Computed values

O on C's site near the interface of nitrided SiO2 on the polar faces of 4H-SiC (nitrided SiO2/4H-SiC interface 1 (Si face, (0001)), 3.3 Å into the 4H-SiC) was studied in TASK (remark: one site in one model; the same calculation in HSE06 missed its lab check), where its defect level (+2/+1) above E_V of 4H-SiC equals 1.74 eV and its defect level (+1/0) above E_V of 4H-SiC equals 2.15 eV.